transition-state theory on optB88-vdW//r²SCAN+rVV10 (no better than guessing on published processes) predicts that the initial uptake of tetrakis(dimethylamido)zirconium after the inhibitor butanethiol (100 Pa; a layer with a one-molecule gap in each cell wherever it stays) on Cu(111) (clean) vs. a-SiO2 (4.1 OH nm⁻²) (partial pressure of the precursor: 10 Pa) (remark: r2SCAN+rVV10 missed its lab check on sticking probabilities; first steps on ideal surfaces, not a film's selectivity; one patch of a glass that a learned potential made; the limits are for a further step that takes 1 s or no time; the slab has a lower form; this approach missed its lab check on selectivity; uptake on SiO2 may be too high) has a lower limit of log10 r_uptake(Cu(111)) − log10 r_uptake(SiO2) at 150 °C of -27.1, a lower limit of log10 r_uptake(Cu(111)) − log10 r_uptake(SiO2) at 250 °C of -23.5, an upper limit of log10(R_Cu(111)/R_SiO2) for uptake at 150 °C of -25.6 and an upper limit of log10(R_Cu(111)/R_SiO2) for uptake at 250 °C of -22.4.